Computed values

Compound, System, Theory, Remark, "Al–C distance in the transition state, breaking bond [Å]", Magnitude of the TS imaginary frequency with the slab atoms held fixed [cm-1], net atomic Bader charges summed over the adsorbate in the transition state [e], Zero-point energy correction to the forward activation energy [eV]
reaction Al(CH3CH(CH2)CH3)3* → Al(CH3CH(CH2)CH3)2* + CH3CH(CH2)CH3* on Al/Ni-terminated NiAl(110) precovered with 2.4 Me-amd per nm², "1.64 nm² cell, Me-amd: N,N'-dimethylacetamidinate", rev-vdW-DF2, "the layer rearranges into a higher form than its reference, and a lower one may exist", 2.57, 34, -0.28, 0.05
reaction Al(C2H5)2(EtCp)* → Al(C2H5)(EtCp)* + C2H5* on Al/Ru-terminated RuAl(110), -, rev-vdW-DF2, -, 2.50, 109, -0.26, 0.04
the reaction Al(CH3)3* → Al(CH3)2* + CH3* on Rh(211) precovered with 7.5 CH3 per nm², 1.07 nm² cell, rev-vdW-DF2, "the layer rearranges into a higher form than its reference, and a lower one may exist", 2.77, 59, 0.70, 0.05
the reaction Al(CH3)3I* → Al(CH3)2I* + CH3* on Al/Cu-terminated η2-CuAl(001) (axes b < c < a), -, rev-vdW-DF2, -, 3.56, 44, -0.77, -0.02